First-principles data

Within r2SCAN on r2SCAN+rVV10 geometries, one Xe atom in GeSe$_2$ in non-crystalline form (at one cell's bottleneck, in a ring of 10 Ge and 10 Se atoms, centred 2.48 Å from the nearest atom of the undisturbed glass, closest contact Xe to Se 3.20 Å) (remark: not checked against measurements; a learned potential made the glass; the top is approximate, as no saddle converged) is found to have a permeation barrier (highest point on the lowest-barrier path through the glass, relative to the free gas) of 1.25 eV and a diffusion energy barrier ΔE$_{diff}$ (top of the easiest pathway through the glass, with the lowest-energy site as zero) of 1.07 eV.
One Kr atom in amorphous InGaZnO4 (at one cell's bottleneck, centred 0.84 Å from the nearest atom of the undisturbed glass, closest contact Kr to Zn 2.53 Å) was studied in PBE0-D3(BJ) on r2SCAN+rVV10 geometries (remark: not checked against measurements; a learned potential made the glass; bonds of the glass change; the gas only turns or shifts at the saddle; one of the path's saddles is unconfirmed, so the barrier may be too low; a lower path may be missing), where its permeation barrier (highest point on the lowest-barrier path through the glass, relative to the free gas) equals 5.03 eV and its diffusion energy barrier ΔE$_{diff}$ (top of the easiest pathway through the glass, with the lowest-energy site as zero) equals 2.85 eV.